Calculated properties

When the reaction Ge-O-H* + SiMe3(NMe2) → Ge-O-SiMe3* + HNMe2 (next cycle's ligand exchange; following O-H* + GeCl4 → O-GeCl3* + HCl and then O-GeCl3* + H2O → O-GeCl2(OH)* + HCl and then O-GeCl2(OH)* + H2O → O-GeCl(OH)2* + HCl and then O-GeCl(OH)2* + H2O → O-Ge(OH)3* + HCl; the grafted Ge is bonded to one O of the surface) on OH-terminated α-cristobalite SiO2(101) with 4.9 OH nm⁻² as single silanols (cell area 1.63 nm²) is calculated with RPBE//r²SCAN+rVV10 (remark: not checked against measurements), the reactant E_ad (negative for exothermic adsorption) is 0.00 eV, the E_rxn (non-interacting reactants to non-interacting products) is -0.50 eV, the pre-desorption reaction energy E_rxn (vs. separated reactants) is -0.35 eV and the gaseous product desorption energy is -0.15 eV.